formula & symmetry & theory & main component V$_{zz}$ of the EFG tensor at Br [×10²¹ V/m²] & bromine electric field gradient (EFG) asymmetry parameter & abs(C$_Q$) for Br [MHz] & highest zero-field quadrupole resonance frequency of the Br nuclei [MHz] & main component V$_{zz}$ of the EFG tensor at F [×10²¹ V/m²] & fluorine electric field gradient (EFG) asymmetry parameter \\
\hline
C$_{35}$H$_{30}$BrFN$_4$O$_4$ & P1 & r2SCAN+rVV10 & 73.4 & 0.05 & 548 & 274 & 29.6 & 0.01 \\